DFT results

compound	space group	system	functional	remark	result
UPt4B	P6/mmm, #191	ε_biax = +1% in the (11-20) plane	DFT (r2SCAN)	doubtful	mean in-plane stress, positive in tension 2.958 GPa
In4AlP4As	R3m	+2% biaxial strain in the (11-20) plane	CAM-B3LYP	doubtful: the k-mesh, or the interpolation on it, may be too coarse	calculated band gap 4.19 eV